DFT results

compound & space group & system & functional & phonon-limited resistivity at 300 K [μΩ cm] \\
\hline
AlLu2Si2 & Immm & same cell size and shape as Hf2AlSi2 & DFT-PBEsol & 15.0 \\
InSn2Ti6 & P-62m & - & DFT-r2SCAN & 69.8 \\
CaMg2Pt2 & I4/mmm & - & DFT-PBEsol & 8.4 \\
NbNiTi & Ima2 & - & DFT-PBEsol & 64.7 \\
Pt3SnSr2 & R-3m & - & DFT-r2SCAN & 20.2 \\
AlCa2O4 & I4/mmm & - & DFT-PBEsol & 80.6 \\
MgYCu2 & P63/mmc & - & DFT-PBEsol & 24.5 \\
TiCu2 & P6/mmm & - & DFT-PBEsol & 22.6 \\
BCTa2 & P-3m1 & - & DFT-PBEsol & 69.0 \\
B19 MoPt & - & - & DFT-PBEsol & 20.7 \\
Cu2SbTe & P-6m2 & - & DFT-r2SCAN & 15.1 \\
GaNV2 & P63/mmc & - & DFT-PBEsol & 26.7 \\
SrRh2B2 & Fddd & - & DFT-PBEsol & 35.2 \\
N2SrTa & R-3m & same cell size and shape as CaTaN2 & DFT-PBEsol & 21.9 \\
CuSr2Zn & Amm2 & - & DFT-r2SCAN & 20.8 \\
AuCaZn3 & I4mm & - & DFT-PBEsol & 14.3 \\
CuRh5 & P4/mmm & - & DFT-PBEsol & 8.3 \\
ordered Zr0.5Ti0.5B2 & Immm & - & DFT-r2SCAN & 6.2 \\
Au2BaIn & R-3m & - & DFT-r2SCAN & 27.1 \\
TaZr & P4/nmm & - & DFT-PBEsol & 36.8 \\
Mg3Rh4Zr & R-3m & - & DFT-PBEsol & 7.3 \\
Ca3PtSr & Pm-3m & - & DFT-PBEsol & 15.2 \\
MgScSn2 & P4/mmm & - & DFT-PBEsol & 19.7 \\
Hf2N2TiV & Pm & - & DFT-r2SCAN & 45.7 \\